body-centered tetragonal indium, +1.5% biaxial strain in the (110) plane, other dimensions held
functional: PET-OMAD-S (machine-learned potential)
remark: doubtful
strain energy: 2.868 meV/atom
average in-plane stress (tensile positive): 1.147 GPa